Computed values

1. reaction Rh(MeCp)(chd)* → Rh(cyclo[C(CH2)CHCHCHCH])(chd)* + H* on Rh(100), chd: 1,3-cyclohexadiene: optB88-vdW//rev-vdW-DF2 (remark: the same calculation in rev-vdW-DF2 missed its lab check) E<sub>a</sub>,app (from the gas-phase reactant) -1.31 eV
2. reaction Ir(acac)3* → Ir(acac)2* + acac* on Ir(111) precovered with 3.7 CH<sub>3</sub> per nm², 1.61 nm² cell, acac: acetylacetonate: RPBE//rev-vdW-DF2 (remark: any barrier to entering the layer is left out; DFT didn't follow the whole path) E<sub>a</sub>,app (from the gas-phase reactant) 4.95 eV
3. the reaction Ru(PhEt)(chd)* → Ru(chd)* + PhEt* on Ru(10-15) precovered with 1.2 PhEt per nm², 1.69 nm² cell, PhEt: ethylbenzene, chd: 1,3-cyclohexadiene: RPBE//rev-vdW-DF2 (remark: the saddle has no imaginary mode on a rigid slab) E<sub>a</sub>,app (from the gas-phase reactant) -1.43 eV
4. dissociation of adsorbed MoO<sub>2</sub>I<sub>2</sub> into adsorbed MoOI<sub>2</sub> and O on B-precovered Mo(321) (16.2 B atoms per nm²), A = 1.11 nm²: rev-vdW-DF2 (remark: this method missed its lab check on clean surfaces' barriers; the saddle has no imaginary mode on a rigid slab; the surface itself rearranges; the search may have missed a lower arrangement of the layer) E<sub>a</sub>,app (from the gas-phase reactant) -2.81 eV, difference in gas-referenced transition-state energy between the covered and clean surfaces (covered − clean) 4.06 eV